TiO2:Si (rutile, 1 Si_Ti in 8 f.u.), (001) film at 0% biaxial strain, space group C2/m, the ideal rutile cell's axes a ≤ b, single domain at 0 K and fixed strain
functional: PBEsol
remark: the same calculation in r2SCAN+rVV10 missed its lab check; undoped rutile TiO2 comes out much too soft
Tr(ε_static)/3: 109
static dielectric constant ε_s normal to the film plane: 150
static relative permittivity along the a axis: 88.7
static κ along the b axis: 88.7
static dielectric constant along c: 150

periodic (111) heterostructure of alternating B1-phase SrO and BaO layers, 2 and 1 cation planes in turn, stress-free, space group P-3m1, pseudocubic axes a ≤ b ≤ c, single domain at 0 K and fixed strain
functional: r2SCAN+rVV10 with PBEsol's Born charges and ε∞
remark: not checked against measurements
Tr(ε_static)/3: 24.0
out-of-plane static dielectric constant: 23.0
static relative permittivity along the a axis: 24.0
static κ along the b axis: 24.0
static dielectric constant along c: 24.0